Simulation summary

1. P2O5-SiO2 glass with an atomic ratio Si:P of 8:1 (model composition Si₃₂P₄O₇₄), reaction Si-O + NH3 → Si-NH2 + H-O of one molecule with one Si-O bond, at one 1.63 Å bond picked for a low transition state and for a low product, with the attacked Si bonded to 4 O, and the leaving O to 1 P and 1 Si at an angle of 155° to the bond, before the molecule comes: r2SCAN+rVV10 (remark: the glass is a bond-switching model) attacked-Si Bader charge 3.27 e, Bader charge of the leaving oxygen -1.60 e
2. amorphous HfSiO₄ network, reaction Si-O + H2O → Si-OH + H-O of one molecule with one Si-O bond, after reaction at a typical 1.62 Å bond between the Si under attack (4 O neighbors) and the leaving O (2 Si neighbors, bond angle 133°): r2SCAN+rVV10 (remark: a learned potential made the glass; other bonds change too) attacked-Si Bader charge 3.24 e, Bader charge of the leaving oxygen -1.48 e, Bader charge of the oxygen from the molecule -1.45 e, Bader effective charge of the H atom that undergoes transfer 0.69 e
3. organosilicate glass (SiCOH) with 25% of the bridging O atoms replaced by CH₂ (Si₃₂C₁₆O₄₈H₃₂ supercell), reaction Si-C + NH3 → Si-NH2 + H-C of one molecule with one Si-C bond, final state of the reaction at one representative bond, initial d(Si–C) = 1.85 Å, attacked Si bound to 2 O + 2 C, leaving C to 2 H + 2 Si, initial angles to the bond at C = 110°, 110°, 111°: r2SCAN+rVV10 (remark: the glass is a bond-switching model) attacked-Si Bader charge 3.11 e, Bader charge of the leaving carbon -0.76 e, Bader charge of the nitrogen from the molecule -1.60 e, Bader effective charge of the H atom that undergoes transfer 0.07 e
4. amorphous silicon oxycarbide with 9% C and no H (modelled as Si42C10O64), reaction Si-C + NH3 → Si-NH2 + H-C of one molecule with one Si-C bond, at one 1.89 Å bond picked as typical, with the attacked Si bonded to 3 O and 1 C, and the leaving C to 4 Si at angles of 107°, 114° and 117° to the bond, at the transition state: r2SCAN+rVV10 (remark: the glass is a bond-switching model) attacked-Si Bader charge 3.21 e, Bader charge of the leaving carbon -2.64 e, Bader charge of the nitrogen from the molecule -1.56 e, Bader effective charge of the H atom that undergoes transfer 0.45 e